Computed values

PBEsol predicts that ScMoC2 (space group P63/mmc) has a bulk elastic modulus of 258 GPa.

PBEsol predicts that substitutional Cl on the S site (site 2 of 2) in Y4AgSeS2 (space group No. 10) (1 in 8) has a DOS within ~0.4 eV of EF of 0.539 states/eV per atom.

rMS-RPBEl gives Ta2MoGa (110) (space group No. 123) (7.0 Å film) a DOS within ~0.2 eV of EF of 0.732 states/eV per atom.

r2SCAN+D3(BJ)-ATM gives substitutional C on the N site (site 1 of 2) in Hf2ZrN2 (space group No. 160) (1 in 14) (remark: doubtful: it includes the strain energy of another functional's geometry) a substitution energy of 1.56 eV.

LDA (VWN) gives PuRh3 (111) (space group No. 221) (4.5 Å film) a DOS within ~0.2 eV of EF of 4.319 states/eV per atom.

PBEsol predicts that a neutral Sn-on-Hg antisite defect in BaHgSnS4 (space group No. 40) (28-atom cell, from the pure elements) has an E_form of -0.10 eV.

rev-vdW-DF2 gives Ca4S3OCl4 (space group C2) (remark: doubtful) an average electron effective mass of 0.36 m_e.

PBEsol predicts that RbInPo (space group No. 63) has a mean atomic volume of 40.8 Å³ per atom.

r2SCAN predicts that Ti2PtNi2 (100) (space group No. 127) (13.4 Å film) has a DOS within ~0.2 eV of EF of 0.670 states/eV per atom.

PBEsol gives Mn3Fe3PtNi (space group No. 99) (remark: doubtful) a DOS within ~0.4 eV of EF of 1.233 states/eV per atom, a spin polarization near the Fermi level of -1.31 % and a maximum local spin moment of 2.085 μ_B.

r2SCAN gives substitutional Mn on the Cd site (site 5 of 5) in ordered CdSe0.375Te0.625 (space group No. 8) (1 in 16) a substitution energy of -0.15 eV.

PBEsol predicts that Mn4Co3Ni (100) (space group No. 139) (6.0 Å film) (remark: doubtful) has a spin polarization near the Fermi level of 22.78 %.

LDA predicts that Sr2PdGe2 (010) (space group No. 12) (6.6 Å film) (remark: doubtful: it includes the strain energy of another functional's geometry) has a surface energy σ of 1.09 J/m2.

r2SCAN predicts that CrAg8 (space group No. 139) has a net spin moment of 0.50 μB/atom.

r2SCAN+D3(BJ)-ATM gives YTaN2O (100) (space group No. 62) (8.5 Å film) a CBM depth below vacuum of 3.57 eV.

HSE06 predicts that Sr6RhGa2 (10-10) (space group No. 189) (7.6 Å film) (remark: doubtful: it includes the strain energy of another functional's geometry) has a surface energy σ of 0.50 J/m2.

SCAN+rVV10 gives substitutional Al on the W site in Ba3W2O9 (space group No. 167) (1 in 4) a net spin magnetization integrated over the cell of 3 μ_B and a maximum local spin moment of 0.626 μ_B.

r2SCAN predicts that Sc4RhAu2Ag (10-10) (space group No. 166) (6.8 Å film) has a work function Φ of 3.43 eV.

r2SCAN gives Hg3SSe2 (010) (space group No. 9) (6.4 Å film) a theoretical lowest direct bandgap of 0.932 eV.

HSE06 gives RbSbTe2 (space group R3m) a theoretical largest spacing between adjacent energy levels near the Fermi level of 1.083 eV and a theoretical HOMO-LUMO energy gap ΔEHL of 1.083 eV.

PET-OMAD-S (machine-learned potential) gives Sc4AsTe4 (space group I4/m) an elastic constant C44 of 26.08 GPa, a highest phonon frequency at q = 0 for the cell used in the calculation of 240.3 1/cm, a ν_VRH of 0.218, an aggregate compressional wave velocity VP of 4.384 km/s, a polycrystalline shear wave velocity of 2.632 km/s and a Debye temperature from elastic constants of 293.8 K.

BEEF-vdW predicts that substitutional Bi on the Sb site in ordered GaP0.75Sb0.25 (space group No. 38) (1 in 4) (remark: doubtful: the k-points may have missed a band edge, or a crossing of bands) has a theoretical largest spacing between adjacent energy levels near the Fermi level of 0.271 eV and a theoretical HOMO-LUMO energy gap ΔEHL of 0.271 eV.

optB86b-vdW predicts that IrCu3 (space group No. 194) has a DOS within ~0.2 eV of EF of 0.936 states/eV per atom.

HSE06 gives substitutional Fe on the Sn site in thoreaulite (Ta2SnO6) (1 in 4) a theoretical largest spacing between adjacent energy levels near the Fermi level of 3.125 eV, a theoretical HOMO-LUMO energy gap ΔEHL of 3.125 eV, a net spin magnetization integrated over the cell of 4 μ_B and a maximum local spin moment of 3.496 μ_B.